Simulation summary

| formula | space group | system | method | remark | result |
|---|---|---|---|---|---|
| Ge | - | C–C defect pair (C(Ge)–C(Ge)), overall spin moment 0 μB when the defect charge is -2, 1 μB when it is -3, metastable arrangement when it is -2 | DFT-r2SCAN | a lower electronic state was found; the pair isn't bound at some charges; such energies were too low in their lab check | optical ionization energy (vertical) for electron detrapping from charge -3 0.08 eV; vertical emission energy for radiative hole capture at charge state -3 0.37 eV |
| ZnInGaO4 | R3m | substitutional Mn impurity at the Ga site (Mn(Ga)), ordered structure, neutral charge state, 4 unpaired electrons | DFT-r2SCAN | - | d(Mn–O) for the 2 closest O atoms 1.91 Å; Mn–O stretching force constant for the 2 nearest O neighbors 7.6 eV/Å²; Mn–O distance (3rd to 5th nearest O atoms) 1.97 Å; k_stretch(Mn–O) for the 3rd–5th nearest O 5.0 eV/Å² |
| (010)-oriented freestanding β-Ga2O3 (C2/m) film 9 cation layers thick | - | orientation given in the axes of a 12.2 × 3.0 × 5.8 Å cell, both faces clean | r2SCAN+rVV10 | this method missed its lab check | interlayer relaxation between cation layers 1 and 2 relative to the bulk (numbered from the surface, averaged over both faces) 14.2 %; interlayer relaxation between cation layers 2 and 3 relative to the bulk (numbered from the surface, averaged over both faces) -2.9 %; interlayer relaxation between cation layers 3 and 4 relative to the bulk (numbered from the surface, averaged over both faces) 1.6 %; interlayer relaxation between cation layers 4 and 5 relative to the bulk (numbered from the surface, averaged over both faces) -0.5 % |
| gaseous CF3OCF=CF2 | - | name: perfluoro(methyl vinyl ether) | G0W0@ωB97X-D3(BJ)//ωB97X-D3(BJ) | not checked against measurements | binding energy of the occupied level numbered 16 from the HOMO, degenerate sets counted once 35.0 eV; binding energy of the occupied level numbered 17 from the HOMO, degenerate sets counted once 39.3 eV; binding energy of the occupied level numbered 19 from the HOMO, degenerate sets counted once 40.9 eV |